First-principles data

According to r²SCAN and r²SCAN+rVV10, SeSn (P2_1/m) has a static dielectric constant κ of 52.5. Experiment gives SeSn (orthorhombic, distorted NaCl, Pnma) a static permittivity of 45.